Within r²SCAN+U, La8HoCu7O24 (lanthanum holmium copper oxide) (Pm-3m, no. 221) is found to have an E_form of -2.39 eV/atom.
Within r²SCAN+U+rVV10, Li4Mn3Cl10 (lithium manganese chloride) (Cm, no. 8) is found to have a shear modulus of 13 GPa and a Young's modulus E of 35 GPa.
Within DFT (r2SCAN), Zr7TaC8 (Fm-3m) is found to have a mass per unit volume of 7.44 g/cm3, an energy above the lowest-energy combination of other phases of -1 meV atom⁻¹, a cohesive energy (E_coh) of 7.78 eV/atom and a total DOS at the Fermi energy of 0.16 per eV per atom.
Within DFT (r2SCAN), InRuO4 (P2/c) is found to have a mass per unit volume of 6.65 g/cm3, an energy above the lowest-energy combination of other phases of -2 meV atom⁻¹ and a cohesive energy (E_coh) of 4.72 eV/atom.